First-principles data

When trivalent Si center back-bonded to two Si atoms and one O atom near the interface of Si(001)/SiO2/ZrO2 (0.6 Å into the silicon from its upper (001) interface with SiO2 (interface 1)) is calculated with HSE (remark: one site in one model; this method failed its lab check), the vertical charge transition level above the Si VBM (charge +1 → 0) is 0.82 eV, the reorganisation energy released in charge state 0 after vertical charge transition from +1 is 0.40 eV, the vertical charge transition level above the Si VBM (charge 0 → +1) is -0.06 eV, the reorganisation energy released in charge state +1 after vertical charge transition from 0 is 0.47 eV and the mass-weighted atomic displacement on charge capture or emission, ΔQ (+1/0) is 2.8 amu^½ Å.

When one impact of a neutral 75 eV Ar atom on bare monoclinic HfO2(-111) (incident along the normal, aimed at a point 0.1 Å from the highest Hf atom, on a line that passes 1.69 Å from O at the top and 0.10 Å from Hf 0.9 Å below the top, slab at 0 K, depths below the host's highest atom, negative above it) is calculated with r2SCAN molecular dynamics (remark: the pseudopotentials make the closest collision's repulsion too high; one trajectory, not a mean), the projectile depth after 0.7 fs is -3.52 Å, the projectile depth after 4.1 fs is -2.87 Å, the projectile depth after 7.5 fs is -2.22 Å, the projectile depth after 10.9 fs is -1.57 Å, the projectile depth after 14.4 fs is -0.92 Å and the projectile depth after 19.3 fs is -0.30 Å.

When the gas-phase reaction HfCl3(NEt2) → HfCl3(NHEt) + C2H4 is calculated with r2SCAN-D4//PBE0-D3(BJ) (remark: not checked against measurements), the heat of reaction at 298 K (ΔH, negative if exothermic) is 85.4 kJ/mol.

When the loss of one H atom from adsorbed CCH2CH2CH(O)CHC to the W(110) surface, leaving CCHCH2CH(O)CHC* and H* is calculated with RPBE//rev-vdW-DF2, the activation barrier relative to the adsorbed reactant is 0.42 eV.

When octafluorocyclobutane adsorbed on bare MgO(100) (undissociated, 0.71 molecules/nm²) is calculated with rev-vdW-DF2//r2SCAN+rVV10 (remark: not checked against measurements), the energy of adsorption, negative when adsorption is favorable is -0.34 eV.

We ran B3LYP-D4/C-PCM with no outer waters on [Ge(C2H3O2)(OH)4]- in aqueous media (trigonal bipyramidal, singlet, ligand bound by 1 carboxyl O; ligand, in any protonation state: acetate) and found that its O–H distance for the bond involving the most positive hydrogen atom is 0.970 Å, its zero-point energy correction is 276.7 kJ/mol and its CN(Ge) is 5.

We ran r2SCAN on r2SCAN+rVV10 geometries on a Ga atom (in CH3Ga; bonded to C, and to 3 O of the surface) of reacted GaMe3 (split into CH3Ga (on O) and 2 × CH3 (on Al)) on clean α-Al2O3(0001) (adsorbed at a surface density of 0.73 × 10¹⁴ per cm²) (remark: other products may be lower) and found that its Q_Bader of Ga (ground state) is 1.62 e, its Bader charge of Ga with the core hole (hole charge included) is 1.95 e and its screening electrons gained by the adsorbate with the core hole (Bader count, which overstates charge transfer) is 0.33.

We ran r²SCAN on the Mo adatom on bcc Mo(111) (in a larger cell of 135 sites, ideal cut) (remark: this method missed its lab check; this ideal face wouldn't be stable in equilibrium; uses lower magnetic states in which it wasn't relaxed) and found that its migration energy is 2.06 eV.

When a Ga atom (neighbours O at 1.87, 1.89, 1.92, 1.95 and 1.97 Å; nearest metal Ga at 2.82 Å; 4.1 Å from the defect) at an O vacancy (charge +1; the missing O was bonded to 3 Ga; nearest metals Ga at 2.0 Å, Ga at 2.4 Å, Ga at 2.5 Å, Ga at 3.1 Å and Zn at 3.5 Å) in amorphous Ga-Zn oxide (Ga:Zn = 5:1) is calculated with r²SCAN (remark: not checked against measurements; a learned potential made the glass; this method's Ga and In couplings were 30 to 70% too small in two measured radicals; the isotropic part lacks core polarization; this form is never the stable one in HSE06), the isotropic ⁶⁹Ga hyperfine interaction A_iso is 44.9 MHz, the ⁶⁹Ga hyperfine tensor principal component with the smallest absolute value is 43.3 MHz, the gallium-69 principal hyperfine parameter A of intermediate magnitude is 44.4 MHz and the principal ⁶⁹Ga HFCC (largest in magnitude) is 47.1 MHz.

When arsenic replacing one silicon atom 4.6 Å beneath the C54-phase TiSi2(131) surface terminated by silicon and titanium (indices refer to a cell with a < b < c) is calculated with BEEF-vdW on rescaled rev-vdW-DF2 geometries (remark: the same calculation in rev-vdW-DF2 missed its lab check on pure metals), the energy change on replacing one silicon atom with arsenic drawn from gaseous AsH3 less 3/2 H2, the removed atom going to solid silicon is -0.63 eV.

When Sc substituting for Al paired with O substituting for N at the 180° domain wall on (10-10) in wurtzite AlN (IDB* (zigzag) domain wall, total defect charge q = +1, defect at x, y, z = (0.333, 0.667, 0) and (0.333, 0.667, -0.5) in the non-polar parent phase cell, one per 93 Å² of wall area, no bowing or kinks during wall motion) is calculated with r2SCAN on r2SCAN+rVV10 geometries (remark: not checked against measurements), the domain-wall motion barrier without the defect, for the same wall area is 3.110 eV.

We ran LAK on r2SCAN geometries on a Zn atom (bonded to 4 O; 3.45 Å from the defect) at an O vacancy (charge +2; the missing O was bonded to 2 Ga and 1 Zn; nearest metals Zn at 1.6 Å, Ga at 2.4 Å, Ga at 2.7 Å, Zn at 3.5 Å and Ga at 3.5 Å) in amorphous oxide with a metal composition of In:Ga:Zn = 2:3:1 (remark: such values missed their lab check; a learned potential made the glass; the sign means little, as η is near 1) and found that its C_Q (e²qQ/h) of ⁶⁷Zn is 22.7 MHz.

We ran r2SCAN+rVV10 on antipolar orthorhombic (Pbca) HfO2 with Si on 6.25% of the cation sites (clamped to the polar phase's (001) plane at +2% biaxial strain, in its own lowest orientation, one quasi-random Hf30Si2O64 cell) (remark: not checked against measurements) and found that its shortest pseudocubic lattice parameter is 4.903 Å, its middle pseudocubic lattice parameter is 5.087 Å and its max(a_pc, b_pc, c_pc) is 5.376 Å.

We ran r²SCAN on an O atom (bonded to 1 In, 2 Ga and 1 Zn; to 2 Ga and 1 Zn without the defect; 3.06 Å from the defect) at an O vacancy (charge 0; the missing O was bonded to 2 In and 1 Ga; nearest metals Ga at 1.6 Å, In at 1.9 Å, In at 2.6 Å, In at 3.5 Å and In at 3.7 Å) in amorphous oxide with a metal composition of In:Ga:Zn = 3:1:1 (remark: not checked against measurements; a learned potential made the glass; it may ionize in a larger cell; with the core hole its sign may differ) and found that its ΔE_B(O 1s, initial state) with respect to the pristine-film O average is 0.53 eV and its initial-state ΔBE(O 1s) vs. the same atom without the defect is -0.22 eV.

When the gas-phase reaction Li(OMe) → Li + OMe is calculated with PBE0-D3(BJ), the reactant Li-O distance to the leaving group is 1.580 Å, the total WMBO to the leaving ligand is 0.26, the relaxed force constant of the dissociating bond is 263 N/m, the sum of Bader atomic charges over the leaving ligand in the reactant is -0.90 e and the vertical electronic dissociation energy (unrelaxed fragments) is 358 kJ/mol.

We ran binary-encounter-Bethe (BEB) theory on Hartree-Fock orbitals with an ωB97M-V threshold on gaseous GeMe3(vinyl) (name: trimethyl(vinyl)germane) (remark: not checked against measurements) and found that its total electron-impact ionization cross section at 70 eV is 17.0 Å², its total electron-impact ionization cross section at 100 eV is 16.3 Å², its total electron-impact ionization cross section at 200 eV is 12.7 Å², its total electron-impact ionization cross section at 500 eV is 7.31 Å² and its total electron-impact ionization cross section at 1000 eV is 4.40 Å².